Calculated properties

A neutral interstitial oxygen atom in La7YCo3 (#143) (33-atom cell, from the pure elements) was studied in DFT (PBEsol), where its defect formation energy equals -5.4 eV.

Within MACE-MPA-0 (machine-learned potential), Al4PAsSb2 (#8) is found to have a ΔH_f of -0.3 eV per atom.

Within r2SCAN meta-GGA, a (001)-oriented surface of MgLa2 (#63) (8.6 Å film) (remark: doubtful: the cells may differ in a second way, such as a distortion that only some of them made, so their differences needn't come from the stated change) is found to have a DOS near E_F (about ±0.2 eV) of 1.533 states/eV per atom.

Within r2SCAN meta-GGA, a neutral aluminum-on-gallium antisite defect in In2GaAl2N5 (#119) (50-atom cell, from the pure elements) is found to have a defect formation energy of -1.8 eV.